DFT results

With DFT (r2SCAN), we obtain for an H atom (neighbours In at 1.81 Å (which has 4 O), In at 2.00 Å (5 O); nearest O at 2.56 and 2.73 Å) at an O vacancy with one H 2.8 Å away (charge -1; as H on metal; the missing O was bonded to 2 In and 1 Zn; the metals nearest to the vacant site are In at 1.8 Å, Zn at 1.9 Å, In at 2.5 Å, Zn at 2.7 Å and In at 3.6 Å) in a-InZnO (In:Zn = 5:1) (remark: such values missed their lab check, which had only other elements; a learned potential made the glass; it may ionize in a larger cell; metals trap two of the electrons, and in HSE06 such forms are almost never as stable as charge +1) a quadrupolar coupling C_Q(²H) of 0.074 MHz and an asymmetry parameter η of the electric field gradient tensor of 0.05.